DFT results

Mg2Ge3O8 (space group P4332) | Meep, on r²SCAN+rVV10 with the gap of HSE06 | efficiency of one zone of a flat lens at a wavelength of 633 nm 15.5 %
Lu6Ge4O17 (space group P2/c) | Meep, on r²SCAN with the gap of HSE06 | efficiency of one zone of a flat lens at a wavelength of 633 nm 17.5 %
Pb5Zr2Ti3O15 (space group Pmm2) | Meep, on r²SCAN with the gap of HSE06 | efficiency of one zone of a flat lens at a wavelength of 633 nm 50.9 %
Sc2MoO6 (space group P42/mnm) | Meep, on r²SCAN with the gap of HSE06 | efficiency of one zone of a flat lens at a wavelength of 633 nm 54.8 %
BiGaTeO6 (space group P-31c) | Meep, on r²SCAN with the gap of HSE06 | efficiency of one zone of a flat lens at a wavelength of 633 nm 34.3 %
Na2Bi4O7 (space group C2/c) | Meep, on r²SCAN+rVV10 with the gap of HSE06 | efficiency of one zone of a flat lens at a wavelength of 633 nm 34.5 %
ordered In0.5Al0.5N (space group Pmc21) | Meep, on r²SCAN with the gap of HSE06 | efficiency of one zone of a flat lens at a wavelength of 633 nm 47.8 %